DFT results

crystal, symmetry, method, result
CoPtGe4, R-3m, LDA, density of states within about 0.2 eV of the Fermi energy 0.286 states/eV per atom
CuGa2PSe2, I-4m2, HSE06, C44 46.96 GPa; Poisson's ratio from the Hill-averaged bulk and shear moduli 0.280; polycrystalline longitudinal sound velocity 4.922 km/s; polycrystalline shear wave velocity 2.722 km/s; Θ_D (elastic) 324.4 K